Simulation summary

The neutral Ag vacancy in Ag₂Cl₆MnPb [No. 148] (30-atom cell) was studied in PBEsol, where its net spin moment of the cell equals 14 μB and its largest spin moment on one atom equals 4.326 μB.

The neutral Ni vacancy in Au₄Mg₂Ni [No. 139] (28-atom cell, from the pure elements) was studied in SOGGA, where its formation energy equals 1.22 eV.

Within PET-OMat-S (machine-learned potential), AsCr₂(100) surface [No. 129] (10.5 Å film) is found to have a surface energy of 1.57 J/m².

Within LDA, NiPbTh [No. 216] (remark: doubtful: it includes the strain energy of another functional's geometry) is found to have a formation energy of -0.51 eV per atom.

Within PBEsol, InSn(001) surface [No. 59] (20.1 Å film) is found to have a work function of 4.04 eV.

Within HSE06, Ga substituting for In in AgInSSe [I212121] (1 in 8) is found to have a calculated widest gap near the Fermi level of 1.318 eV and a calculated gap between filled and empty levels of 1.318 eV.

LaCu2Ag2Si2 [P2/m] was studied in PBEsol, where its density of states within about 0.4 eV of the Fermi level equals 0.337 states/eV per atom and its energy of mixing from LaAg4Si2 and LaCu4Si2 in the Cmmm structure equals 35.80 meV/atom.

ordered NaCl₀.₈Br₀.₂(110) surface [No. 12] (3.8 Å film) was studied in LDA (remark: doubtful: it includes the strain energy of another functional's geometry), where its surface energy equals 0.41 J/m².

Bi₂Co₂ScTa(100) surface [No. 31] (6.4 Å film) was studied in HSE06, where its electron affinity equals 3.78 eV.

O₅Ru₂ [No. 15] was studied in vdW-DF2, where its density of states within about 0.4 eV of the Fermi level equals 0.649 states/eV per atom.

Sb substituting for Cd (site 3 of 3) in Cd4STe3 [Pmn21] (1 in 16) was studied in PBEsol (remark: doubtful: the moment doesn't fit the electron count, so bands are partly filled on this k-mesh), where its net spin moment of the cell equals 0.750 μB and its largest spin moment on one atom equals 0.232 μB.

Within r2SCAN, O₅TiW(010) surface [No. 8] (7.6 Å film) is found to have an electron affinity of 4.71 eV.

Within MACE-MPA-0 (machine-learned potential), Fe at the Ag position in B11 AgTi [No. 129] (1 in 16) is found to have a substitution energy of 1.09 eV.

CuFe₂Hf₃ [No. 123] was studied in PBEsol, where its formation energy equals -0.27 eV per atom.

Within PBEsol, the (10-10) surface of TaFeGe [P-62m] (10.7 Å film) is found to have a surface energy of 2.78 J/m².

The neutral Sb vacancy in AuSbSe₃Sr [No. 11] (24-atom cell) was studied in r2SCAN, where its density of states within about 0.4 eV of the Fermi level equals 0.329 states/eV per atom.

Within r²SCAN+rVV10, In₄MgNi₂(112̄0) surface [No. 166] (10.7 Å film) is found to have a work function of 4.29 eV.

Within r²SCAN+SOC, ClCsF₆(112̄0) surface [No. 148] (15.8 Å film) is found to have an electron affinity of 4.59 eV.

Cu at the Rh position in RhV₇ [No. 229] (1 in 4) was studied in HSE06 (remark: doubtful: it includes the strain energy of another functional's geometry), where its substitution energy equals 2.62 eV.

A neutral Ag vacancy (site 1 of 2) in Au4Ag3Al [P4/mmm] (32-atom cell) was studied in AM05, where its density of states within about 0.4 eV of the Fermi level equals 0.290 states/eV per atom.

MoRu₆ [No. 12] was studied in r²SCAN+SOC, where its volume equals 13.9 Å³ per atom.

Within HSE06, La₂Ni₂O₅ [No. 15] is found to have a calculated widest gap near the Fermi level of 2.818 eV, a calculated gap between filled and empty levels of 2.818 eV and a largest spin moment on one atom of 1.706 μB.

ordered Mg₄AuCu₂Al₀.₅Ga₀.₅ [No. 10] was studied in PET-OMat-S (machine-learned potential), where its bulk modulus equals 66 GPa.

Within PBEsol, SiTbTi(100) surface [No. 129] (4.0 Å film) is found to have a net magnetic moment of 2.33 μB per atom.

The neutral Ti vacancy (next to 3 C, 1 N and 2 O) in C₄NO₃Ti₈ [No. 166] (32-atom cell) was studied in HSE06, where its density of states within about 0.4 eV of the Fermi level equals 0.258 states/eV per atom.

O at the C position in C₂RuU₂ [No. 139] (1 in 10) was studied in r2SCAN, where its density of states within about 0.4 eV of the Fermi level equals 0.972 states/eV per atom, its spin polarisation near the Fermi level equals 66.24 %, its net spin moment of the cell equals 10.9 μB and its largest spin moment on one atom equals 1.294 μB.

AlCdCuHgS₄ [No. 82] was studied in PET-MAD-S 1.6 (machine-learned potential), where its formation energy equals -0.76 eV per atom.

TiZn₃Zr₂(101) surface [No. 123] (6.1 Å film) was studied in r²SCAN+SOC, where its density of states within about 0.2 eV of the Fermi level equals 1.246 states/eV per atom.

Within r2SCAN, S at the O position (4-fold site) in Ca₂O₃Zn [No. 36] (1 in 24) (remark: doubtful: the result may have an error that comes from the set-up or the analysis) is found to have a mean distance from the doped site to its 4 nearest neighbours of 2.423 Å.

Within HISS, Y at the Sc position in a sheet of ScSe₂ (1 in 12) is found to have an electron affinity of 3.99 eV.

Sb at the Se position (site 2 of 2) in NbSe₂ [No. 194] (1 in 32) was studied in r²SCAN+D3(BJ), where its density of states within about 0.4 eV of the Fermi level equals 0.616 states/eV per atom.

ZrTi2N4 [Cmcm] was studied in HSE06, where its density of states within about 0.4 eV of the Fermi level equals 0.033 states/eV per atom.